Calculated properties

## beta-trigermanium tetranitride (#176)
HSE06@PBE results
computed band gap: 3.42 eV

## 2H-germanium carbide, neutral vacancy on the C sublattice (V(C)), 48-atom supercell, Ge-rich conditions
PBE results
E_f: 3.63 eV

## TaW₂CN₂ (#38)
PBE results
frequency of the lowest Γ-point optical mode (negative values denote imaginary frequencies): 176.4 cm⁻¹

## zinc-blende GaAs (F-43m), (110) surface, 16.1 Å film
SCAN results
electron affinity (EA): 4.02 eV
lab value: electron affinity = 4.07 eV (single crystal, (110) face, photoelectric threshold minus gap)

## Mo₂S₃Se (#6), freestanding sheet, 2-layer-thick film
HSE06@PBE results
remark: doubtful
electron affinity (EA): 3.56 eV

## SnSi₇ (#156), P-on-Si substitution (P(Si)) (site 1 of 7), substitution level 1/28
PBEsol results
substitution energy E_sub: 0.13 eV

## Fe₆AsP₂ (#174)
PET-OMat-S (machine-learned potential) results
bulk modulus B: 196 GPa

## (100) Au₄NI surface (#119), 14.4 Å thick film
PBEsol results
workfunction: 4.38 eV

## Sr₄Ca₄SnGe₃ (#6)
revTPSS results
hole effective mass m_h* harmonically averaged over directions: 0.374 m_0

## rhombohedral barium metatitanate (#160), In-on-Ti substitution (In(Ti)), 25% In-doped
PBE results
remark: doubtful
net spin magnetization integrated over the cell: 0.237 μ_B
maximum local spin moment: 0.015 μ_B

## (001) copper surface, 19.6 Å thick film
r²SCAN+rVV10 results
surface formation energy: 2.06 J m-2
lab value: Cu (fcc, Fm-3m): mean surface energy = 1.7 J/m²

## CsGaS₂-mC16, neutral vacancy on the Ga sublattice (V(Ga)), 32 atoms per supercell, pure elements as reference
PBEsol results
E_f: 4.07 eV

## InGaAlAs3, (11-20) film, about 8 Å thick (on the ordered crystal's own axes), with N for the outermost As
HSE06@PBE results
IP: 5.45 eV

## (100) TlInBi₂ surface (#51), 9.7 Å thick film
PBEsol results
remark: doubtful
electronic density of states near the Fermi level (within about 0.2 eV): 0.420 states/eV per atom

## InGaAsSb (R3m), neutral Sb-on-Ga antisite, 52-atom cell, from the pure elements
PET-OMat-S (machine-learned potential) results
E_f: 0.90 eV

## (010) Ni₂PI surface (#8), 3.7 Å thick film
PBE results
average nearest-neighbor distance: 2.216 angstrom
film thickness t from the outermost nuclear positions: 2.864 angstrom
shortest interatomic distance d_min: 2.119 angstrom